Computed values

cubic As1 Rh1 V6 (Pm-3, #200)
functional: r2SCAN
calculated band gap: 0.00 eV

triclinic C9H10ClN3O5Ru (P-1, #2)
functional: r2SCAN+rVV10 shifted to the HSE06 gap
onset of direct absorption at 1 per μm: 3.59 eV
calculated onset above band gap: 0.02 eV
onset of direct absorption at 10 per μm: 3.59 eV
direct absorption at 589 nm: 0.00 per μm
efficiency of an ideal solar cell 0.5 μm thick by direct absorption: 0.9 %

monoclinic Cl2 I4 Tl2 Zr1 (C2/m, #12)
functional: HSE06
calculated least direct gap: 2.53 eV
calculated band gap with spin-orbit coupling: 2.43 eV
calculated least direct gap with spin-orbit coupling: 2.43 eV

tetragonal La1 Ni2 Zn4 (P42/mnm, #136)
functional: r2SCAN
quadrupole coupling size (Ni): 26.4 MHz
highest NQR line (Ni): 13.2 MHz
field gradient Vzz (Zn): 4.69 ×10²¹ V/m²
field gradient's asymmetry (Zn): 0.19
quadrupole coupling size (Zn): 13.8 MHz
highest NQR line (Zn): 4.12 MHz